Computed values

ωB97X-D3(BJ) gives gaseous ScH(OMe)2⁻ (doublet, anion of: hydridodimethoxoscandium) a ZPE correction of 2.330 eV.

DFT (r2SCAN) predicts that a rhodium dopant on a hafnium site in m-hafnium oxide (spin magnetic moments of 3 and 2 μB in charge states +2 and +1, respectively) (remark: the same atoms are lower as another defect; the spin is unsure; one charge would lose its carrier to a band; such values missed their lab check) has an effective vibrational quantum ħΩ at charge +2 along the generalized coordinate Q between charge states +2 and +1 of 26 meV, a Franck–Condon energy EFC in final charge state +1, from the ground-state geometry of initial charge state +2 of 0.54 eV, a Huang–Rhys factor in charge state +1, starting from the geometry of charge state +2 of 12, an effective vibrational quantum ħΩ at charge +1 along the generalized coordinate Q between charge states +2 and +1 of 30 meV and a luminescence band width at 0 K for capture of an electron by the defect with charge +2 of 0.43 eV.

r2SCAN+rVV10 predicts that wurtzite Al0.67Sc0.33N doped with 16.7% La on the cation sites ((0001) thin film, +2% epitaxial strain, one Al24Sc16La8N48 SQS supercell, lowest unconstrained path found for ferroelectric switching of 48 f.u.) (remark: not checked against measurements) has an energy barrier to polarisation reversal, ΔEb of 28.0 meV per formula unit.

r2SCAN+rVV10//rev-vdW-DF2 predicts that COOH(ads) on CoSi(100) with Co/Si termination (remark: the same calculation in rev-vdW-DF2 missed its lab check; the slab's lower magnetic state isn't used) has a formation energy relative to H2O(g), CH4(g) and H2(g) of 1.06 eV.

r2SCAN+rVV10 predicts that CO2 adsorbed on monolayer WSe2 (freestanding) (0.66 intact molecules per nm²) (remark: not checked against measurements) has an E_ads (negative for stable adsorption) of -0.18 eV.

DFT (PBEsol) predicts that the bcc Mo(110) / C11b Re2Al(103) junction (listed from the bottom up, matched at 6:2 surface cells, strained by up to 2.8%, close-packed rows parallel) (remark: the same calculation in r2SCAN missed its lab check; an idealized interface) has a work of adhesion between lower Mo and upper Re2Al of 6.09 J/m².

rev-vdW-DF2 predicts that CH2CC on Ru(0001) has a shortest C–Ru bond length between adsorbate and surface of 2.00 Å, a longest C–C bond in the adsorbed species of 1.42 Å and a longest carbon-hydrogen bond length in the adsorbate of 1.10 Å.

DFT (r2SCAN) gives a Ga atom (bonded to 4 O; 3.61 Å from the defect) at an O vacancy holding one H (charge +1; as H on metal; the missing O was bonded to 2 In, 1 Ga and 1 Zn; nearest metals In at 2.1 Å, Zn at 2.2 Å, Ga at 2.2 Å, In at 2.8 Å and Ga at 3.3 Å) in amorphous phase of InGaZnO4 (3 K/ps quench) (remark: such values missed their lab check; a learned potential made the glass; includes a lasting rearrangement of the glass) a ⁷¹Ga NMR quadrupolar coupling parameter C_Q of 21.5 MHz and a ηQ of 0.45.

transition-state theory on HSE06-D3(BJ)//r2SCAN+rVV10 predicts that (cyclopentadienyl)tris(dimethylamido)hafnium adsorbed on a full inhibitor layer of butyl(dimethylamino)dimethylsilane (bound by SiMe2(nBu)(NMe2) + H* → SiC6H15* + C2H7N; 2.1 per nm²) on amorphous SiO2 with 4.1×10¹⁴ OH/cm² (1.45 nm² surface unit cell, gas-phase pressure of 10 Pa) (remark: not checked against measurements; one patch of a glass that a learned potential made; the slab has a lower form; with estimated vibrations) has a log10 of the equilibrium site occupancy (fraction of sites) by the intact molecule at 250 °C, neglecting reactions of -8.1.

r2SCAN+rVV10 gives the reaction Si-O + H2S → Si-SH + H-O of one molecule with one Si-O bond in methyl-terminated OSG (SiCOH) with Me/Si ≈ 0.67 (Si27C18O45H54 cell) (for the bond with the lowest-energy transition state found) (remark: barely checked against measurements; the glass is a bond-switching model; probably about 0.2 eV too low, to judge by coupled cluster on molecules) an energy barrier relative to the most stable pre-reaction complex at the bond of 1.79 eV.

r2SCAN+rVV10 predicts that Sc in place of Al at the 180° domain wall on (21-30) in wurtzite AlN (an IDB* with a kink every 2½ cells, whose step moves those kinks, at -2% biaxial strain across the polar axis, charge 0, one defect per 81 Å² of wall) (remark: not checked against measurements) has a domain-wall step barrier through the defect, easier direction of 1.074 eV, a barrier to the wall stepping through the defect in the less favorable direction of 1.090 eV, an Ea for domain-wall motion past the defect (overall, easy direction) of 1.365 eV, an overall energy barrier for the domain wall to pass the defect, harder direction of 1.384 eV and an energy barrier for moving the defect-free domain wall over the same wall area of 1.251 eV.

DFT (r2SCAN) gives Sn-doped InGaZnO4 (R3m, 25% of In sites substituted, 3.1×10²¹ cm⁻³) (crystalline, separate Ga and Zn layers, periodic dopants (q = 0), undoped r2SCAN cell, w/o SOC) (remark: the same calculation in HSE06 missed its lab check) a calculated ΔEg on doping (host-like band edges) of -0.299 eV.